DFT results

gas-phase dissociation SnMe(NH2)2 → SnMe(NH2) + NH2 by CCSD(T)//ωB97X-D3(BJ) (remark: not checked against measurements) -> bond dissociation energy at 0 K 1.58 eV
amorphous ternary oxide containing indium and zinc in a mole ratio of 1 to 1, Zn atom (bonded to 4 O at 1.92 to 2.04 Å), defect-free quenched configuration #1 by HSE06 on r2SCAN geometries (remark: such values missed their lab check; a learned potential made the glass) -> quadrupole coupling C_Q of ⁶⁷Zn 18.8 MHz
h-BN-like bulk AlN (layers kept flat) with 6.25% of the cations replaced by Be and 2.08% of the N atoms removed for charge compensation, fully relaxed, single Al₄₅Be₃N₄₇ SQS by HSE06 on r2SCAN+rVV10 geometries (remark: this method missed its lab check) -> calculated band gap (counting any defect levels) 2.5 eV
non-crystalline InGaZnO₄ formed by cooling at 270 kelvin per picosecond, In atom (neighbours O at 2.05, 2.06, 2.08 and 2.08 Å; nearest metal Zn at 3.00 Å; 2.4 Å from the defect) at an O vacancy (charge +2; the missing O was bonded to 1 In and 2 Zn; nearest metals Zn at 1.9 Å, Zn at 2.3 Å, In at 2.4 Å, Zn at 3.3 Å and In at 3.3 Å) by r2SCAN (remark: not checked against measurements; a learned potential made the glass; without the cell's charged background, about 0.2 eV higher per unit of positive charge; with the core hole its sign may differ) -> initial-state In 1s binding-energy shift (relative to its element's mean in the defect-free film) 0.79 eV, initial-state In 1s binding-energy shift (relative to the same atom without the defect) 0.81 eV
bcc Mo(110) / 4 atomic planes of bcc Ta(110) / hcp Ru(0001) junction, bottom-up layer order, 5:5:6 surface meshes in the common cell, largest strain 2.6%, in-plane misorientation of close-packed rows 0° between layers 1 and 2 and 19° between layers 2 and 3 by r2SCAN (remark: an idealized interface) -> net Bader charge per area of the lower Mo -2.3 e/nm², net Bader charge per area of the Ta 7.2 e/nm², net Bader charge per area of the upper Ru -4.9 e/nm²
diamond cubic elemental silicon, Cuᵢ-Zn_Si associate, q = +1, S = 1, approx. C3v by r2SCAN on HSE06 geometries (remark: the ground state is unsure; probably depends on the cell's size) -> net spin on all the Cu atoms 0.09 electrons, net spin on all the Si atoms 1.76 electrons, net spin on all the Zn atoms 0.15 electrons
wurtzite Al₀.₈₃Sc₀.₁₇N alloyed with Ga at 50% of the cation sites, fully relaxed, single Ga₂₄Al₁₆Sc₈N₄₈ SQS by r2SCAN+rVV10 -> volume per cation site 22.89 Å³, c/a ratio 1.598, mean internal parameter u 0.3820
InMe2(OiPr) adsorbed on bare Cu(111), molecular adsorption, coverage 0.67 nm⁻² by vdW-DF2 (remark: at best metastable, as a reacted form is lower in r2SCAN+rVV10) -> shortest bond from adsorbate In to surface Cu 2.81 Å
CHCCCHCC/Ru(101̄1) adsorption system by rev-vdW-DF2 -> net Bader charge on the adsorbate -1.34 e, work function change on adsorption (one adsorbate per 0.93 nm²) -0.53 eV, highest harmonic wavenumber of the adsorbate 3031 cm-1
monoclinic (P21/c) HfO2 with Al on 6.25% of the cation sites, Ce on 3.12% of the cation sites and compensating vacancies on 1.56% of the O sites, stress-free, one quasi-random Hf29Al2CeO63 cell by r2SCAN+rVV10 (remark: not checked against measurements) -> mean optical permittivity 4.58
beta-trisilicon tetranitride, Cr_Si, charge -1, spin 3/2, about Cs symmetry, nucleus: Cr with 4 N at 1.89 to 1.91 Å, part of the defect and with the most spin by DD-PBE0 on HSE06 geometries -> net spin on the atom (in its Voronoi cell) 2.716 electrons
amorphous In-Ga-Zn oxide (In:Ga:Zn = 2:1:1), O atom (bonded to 2 In and 1 Ga; 3.17 Å from the defect) at interstitial H (charge -1; as H on metal; nearest metals In at 1.8 Å, In at 1.9 Å, Ga at 2.8 Å, In at 3.4 Å and Ga at 3.5 Å) by r2SCAN (remark: not checked against measurements; a learned potential made the glass; usually not the lowest form at this charge; without the cell's charged background, about 0.2 eV higher per unit of positive charge; with the core hole its sign may differ) -> initial-state O 1s binding-energy shift (relative to its element's mean in the defect-free film) -0.48 eV, initial-state O 1s binding-energy shift (relative to the same atom without the defect) -0.12 eV
Ir(111), with a quarter layer of O in fcc hollows (2×2), C atom (bonded to H and 2 C; C-C 1.38 to 1.48 Å) of intact adsorbed MgCp2, coverage 0.98 per nm² by r2SCAN ΔSCF on r2SCAN+rVV10 geometries (remark: not checked against measurements; partly dissociated, with a bond stretched by over 18%) -> core-level C 1s binding-energy shift (relative to C bonded to H, 2 C and Mg in gaseous MgCp2, after adding the adsorbate-free surface's work function) -0.55 eV, initial-state part of the C 1s shift (relative to C bonded to H, 2 C and Mg in gaseous MgCp2, after adding the adsorbate-free surface's work function) 1.99 eV, final-state (screening) part of the C 1s shift (relative to C bonded to H, 2 C and Mg in gaseous MgCp2, after adding the adsorbate-free surface's work function) -2.54 eV
bare TiN(100), reaction [CH3O]* + Ru(EtCp)2 → EtCp* + [CH3O]Ru(EtCp)* (Ru(EtCp)2 = bis(ethylcyclopentadienyl)ruthenium) at a full inhibitor layer of trimethoxy(phenyl)silane (bound by SiPh(OMe)3 → SiC8H11O2* + CH3O*; 1.1 per nm²), less one molecule per cell,, 1.78 nm² cell by r2SCAN+rVV10 (remark: not checked against measurements; the separated products may be too high) -> reaction energy (from the separated reactants to the separated products) 2.54 eV
wurtzite zinc monoxide, Na_Zn, 1E20 defects/cc, defect charge -1, free-carrier scattering off by PBEsol (partly with r2SCAN force constants) + T-matrix and Boltzmann transport (remark: the same calculation in r2SCAN missed its lab check on dopants that give free carriers; the defect's scattering is probably a little low) -> mean phonon-defect scattering rate (1.5 THz) 1.9 ns⁻¹, mean phonon-defect scattering rate (2 THz) 5.7 ns⁻¹, mean phonon-defect scattering rate (3 THz) 21 ns⁻¹, mean phonon-defect scattering rate (4 THz) 24 ns⁻¹
bare Mo(110), S atom (bonded to 3 O and C) of intact adsorbed MeSO3H, coverage 0.89 per nm² by PBEsol ΔSCF on r2SCAN+rVV10 geometries (remark: not checked against measurements; at best metastable, as a reacted form is lower) -> core-level S 2p3/2 binding-energy shift (relative to S bonded to 3 O and C in gaseous MeSO3H, after adding the adsorbate-free surface's work function) -0.73 eV
rhombohedral yttrium oxide fluoride, H_F by HSE06 (remark: the host's gap may be too narrow) -> transition level above valence band (+2/0) 3.22 eV, transition level below conduction band (+2/0) 3.41 eV
wurtzite GaN with Zn on 16.7% of the cation sites and Zr on 16.7% of the cation sites, stress-free, one quasi-random Ga32Zn8Zr8N48 cell, uniform polarization reversal through the layered hexagonal structure by HSE06 on r2SCAN+rVV10 geometries -> calculated band gap (at the transition state) 2.3 eV
initially bare bixbyite Y2O3(111), after adsorbing 1.5 HF per nm², 1.94 nm² cell by r2SCAN+rVV10 -> mean Bader charge before the modification (surface O bonded to 1 H of the added atoms) -1.44 e, mean Bader charge after the modification (surface O bonded to 1 H of the added atoms) -1.36 e, mean length of the intact back bonds to Y before the modification (surface O bonded to 1 H of the added atoms) 2.198 Å, mean length of the intact back bonds to Y after the modification (surface O bonded to 1 H of the added atoms) 2.442 Å
SiBCN (amorphous, 8 at% H, model formula Si₂₈B₂₄N₅₄C₈H₁₀), reaction B-N + H2O → B-OH + H-N of one molecule with one B-N bond, single typical site: bond length 1.43 Å, B under attack with 3 N neighbors, departing N with 3 B neighbors and angles to the bond of 111° and 123° by r2SCAN+rVV10 (remark: not checked against measurements; the glass is a bond-switching model; this glass's gap and easiest reactions may be those of defects) -> energy of the molecule beside the bond before it reacts (relative to the free gas and the empty glass) -0.73 eV
3-layer stack of α-In2Se3 (fourfold side down) in AbBcA BcCaB CaAbC stacking, site letters run upward through the stack, cations lowercase and anions uppercase by LDA (remark: not checked against measurements; rough, as the gap is nearly or fully closed) -> mean electrostatic potential at layer 2's atoms minus layer 1's (from the bottom) -701.0 mV, mean electrostatic potential at layer 3's atoms minus layer 2's (from the bottom) -670.2 mV
gaseous Mn(C14H23)2 (C14H23 has SMILES CC(C)c1cc(C(C)C)c(C(C)C)[cH-]1), from the crystal with space group P-1, 1 formula unit per primitive cell by rev-vdW-DF2 -> dipole moment 0.12 D, mean Mn-C bond length 2.118 Å
yttrium aluminum garnet (Y₃Al₅O₁₂), Zr_Y by r2SCAN -> Bader charge of the Zr atom (defect charge +1) 2.71 e, Bader charge of the Zr atom (defect charge 0) 2.25 e, Bader charge of the Zr atom (defect charge -1) 2.00 e
amorphous In-Ga-Zn oxide (In:Ga:Zn = 1:1:2), In atom (neighbours O at 2.03, 2.05 and 2.05 Å; H at 1.81 Å; nearest metal Zn at 3.10 Å; 1.81 Å from the defect) at an O vacancy holding one H (charge +1; as H on metal; the missing O was bonded to 1 In, 1 Ga and 2 Zn; nearest metals In at 2.0 Å, Zn at 2.3 Å, Zn at 2.4 Å, Ga at 2.7 Å and Zn at 3.5 Å) by r2SCAN (remark: such values missed their lab check, which had only other elements; a learned potential made the glass; includes a lasting rearrangement of the glass) -> quadrupole coupling C_Q of ¹¹⁵In 121 MHz, field-gradient asymmetry η 0.86